First-principles data

sigma-5 (310)[001] symmetric tilt grain boundary in fcc Cu with As impurity (A = 0.81 nm² per solute) was studied in RPBE (remark: only its sign in r2SCAN was checked against measurements), where its effect of solute on work of separation, per solute atom, Rice-Wang (positive = cohesion-enhancing, negative = embrittling), without solute rearrangement to other surface sites equals -0.77 eV.
Within r2SCAN meta-GGA, Ge at the Σ11 symmetric tilt grain boundary of bcc Mo with boundary plane (332) and tilt axis [1-10] (A = 0.93 nm² per solute) (remark: only its sign was checked against measurements) is found to have a ΔW_sep per solute atom (Rice-Wang), solute at the most stable site of either fracture surface, negative for embrittlement of -1.26 eV and a work of separation with solute minus that without, per area (solute at the most stable site of either fracture surface) of -0.22 J/m2.